Formula & System & Functional & Remark & Ga 1s binding energy shift in the initial-state approximation, relative to the Ga mean in the pristine film [eV] & Ga 1s BE shift (initial state only, same atom, defective minus pristine) [eV] \\
\hline
amorphous InGaZnO$_{4}$ cooled from the melt at 270 K/ps & Ga atom (neighbours O at 1.80, 1.81, 1.87 and 1.88 Å; nearest metal Zn at 2.91 Å; 2.34 Å from the defect) at interstitial H (charge +1; as a hydroxyl; nearest metals Ga at 2.3 Å, Ga at 2.7 Å, Zn at 2.7 Å, In at 2.8 Å and Zn at 3.0 Å) & r²SCAN & not checked against measurements; a learned potential made the glass; without the cell's charged background, about 0.2 eV higher per unit of positive charge; with the core hole its sign may differ & 0.40 & 0.52 \\